Computed values

crystal, symmetry, case, method, result
monoclinic Al2Ge2MnMo, "C2, monoclinic", -, r²SCAN, formation energy per atom -0.2 eV/atom
orthorhombic In2P2TeZn, "Pmn2_1, orthorhombic", -, r2SCAN+rVV10, calculated density 5.10 g cm⁻³; formation energy ΔE_cp relative to the most competing phases 3 meV atom⁻¹; cohesive energy per atom 3.17 eV/atom
hexagonal CoIr3LaNi, "P-6m2, hexagonal", (10-10) surface plane, r²SCAN, surface energy per unit area 2.1 J m-2
tetragonal CCr2Si2Y, "P4/mmm, tetragonal", -, GGA-PBEsol, compression modulus 173 GPa
tetragonal Cu2Ni3S4, "I-42d, tetragonal", -, r2SCAN+rVV10, magnetization M 0.0 μB per atom
BiFe12O19, Cmcm, -, r2SCAN+U, formation energy per atom -1.6 eV/atom
LiMn2Fe3O8, P43212, -, r2SCAN+U, formation energy per atom -1.9 eV/atom
monoclinic Al4InN5, "P2_1, monoclinic", -, HSE, volume per atom 11 Å3/atom
AgFe3S5, P21, -, r²SCAN, magnetization M 0.0 μB per atom
CoRuS4, P21/c, "j: 0.44, double counting: fixed, bands: r2scan, kelvin: 600", "r2SCAN+DMFT at 600 K with J = 0.44 eV and a fixed double counting, paramagnetic", calculated paramagnetic-phase band gap from dynamical mean-field theory 0.0 eV; largest long-lived local moment of the paramagnet along a single axis from dynamical mean-field theory 0.69 μ_B; largest instantaneous local magnetic moment along one axis from DMFT 1.37 μ_B
monoclinic O5Ti2Zr, "C2/c, monoclinic", -, r2SCAN+U, "maximum atomic magnetic moment μ_max 0.65 μ_B; saturation magnetization 0.00 T; lowest energy among non-FM spin configurations, referenced to FM -2 meV per magnetic atom"
AgSbTe, Pnma, -, r2SCAN+rVV10, magnetization M 0.0 μB per atom
orthorhombic MnN2Ti4, "Cmcm, orthorhombic", -, r²SCAN, magnetization M 0.0 μB per atom
orthorhombic MoO8V2, "Pmmn, orthorhombic", -, r2SCAN+rVV10, magnetization M 0.0 μB per atom
orthorhombic Al2Mn2Si2Sn3, "Immm, orthorhombic", "double counting: fixed, bands: pbesol, kelvin: 600", PBEsol+DMFT at 600 K with a fixed double counting, "magnetic-ion character at the poorer band edge in DMFT, set to 0 if gapless or if a wide band determines the gap 0.00 %"
cubic distrontium silicide, -, -, r²SCAN, compression modulus 31 GPa